First-principles data

Formula; Space group; System; Theory; Remark; Result
Hf₂Te₃; P2₁/m; (100) face, 13.9 Å film; DFT-r2SCAN; doubtful; DOS within ~0.2 eV of E_F 0.218 states/eV per atom
CoPt₂Ni₄; R3m; (112̄0) face, 6.5 Å film; DFT-PBEsol; -; "DOS within ~0.2 eV of E_F 1.506 states/eV per atom; spin polarization near the Fermi level -68.35 %; largest on-site spin moment 1.997 μ_B"
Zr₃Pt₂AuAl₃; P6̄2m; -; SOGGA; -; DOS within ~0.2 eV of E_F 0.505 states/eV per atom
CoNiGe; -; slab model of the (101̄0) surface, about 11 Å thick (on the ordered crystal's own axes); DFT (LDA); -; "DOS within ~0.2 eV of E_F 1.121 states/eV per atom; spin polarization near the Fermi level -29.58 %; largest on-site spin moment 0.987 μ_B"